a-SiO2 slab with 4.1 surface OH per nm², reaction O-H* + MoO2Cl2 → O-MoO2Cl* + HCl at a full inhibitor layer of 2,2,6,6-tetramethyl-3,5-heptanedione (enol) (bound by Hthd + OH* → C11H19O2* + H2O; 1.4 per nm²), less one molecule per cell,, surface cell area 1.45 nm² / r2SCAN+rVV10 (remark: one patch of a glass that a learned potential made; the slab has a lower form) / Bader charge of the reacting O atom at the transition state: -1.42 e / Bader charge of the reacting H atom at the transition state: 0.52 e / Bader charge of the reacting Mo atom at the transition state: 2.62 e / Bader charge of the reacting Cl atom at the transition state: -0.56 e